Calculated properties

PBE predicts that NaInI2O6 in Pc (+1.5% biaxial (001) strain at constant perpendicular cell length) has a theoretical band-gap energy of 0.8 eV.
HSE06@PBE predicts that an ultrathin sheet of Cd3ZnBr8 has a theoretical band-gap energy of 4.7 eV.
HSE06@PBE predicts that germanium(II) fluoride in P212121 (-0.5% (100) biaxial strain) has a theoretical band-gap energy of 5.2 eV.
HSE06@PBE gives ZnS in P6422 a theoretical band-gap energy of 2.8 eV. Experiment gives ZnS (β (cubic)) a band gap of 3.6 eV (direct).
GW (G0W0 from PBE) gives HfSSe in P3m1 a theoretical band-gap energy of 1.3 eV.
GLLB-SC predicts that an ultrathin sheet of zirconium chloronitride has a theoretical band-gap energy of 3.6 eV.
vdW-DF-cx predicts that W2Zr2S5Se3 in P3m1 has a theoretical band-gap energy of 0.0 eV.
r2SCAN gives Ta2NbAsO10 in Pm (under 10 GPa pressure) a theoretical band-gap energy of 0.9 eV.